First-principles data

According to r2SCAN, N(O)–H(i) in baddeleyite-type HfO2 (on the O site with 3 Hf neighbours at a mean 2.08 Å, net spin 1 μB at charge +1 and 0 μB at charge 0) (remark: one charge is never the lowest (negative U); such values missed their lab check) has an effective phonon energy (charge +1, along the +1/0 configuration coordinate) of 29 meV, a relaxation energy (charge 0, from the geometry of charge +1) of 1.23 eV, a Huang Rhys factor (charge 0, from the geometry of charge +1) of 30, an effective phonon energy (charge 0, along the +1/0 configuration coordinate) of 35 meV and an emission width at 0 K (electron capture at charge +1) of 0.56 eV.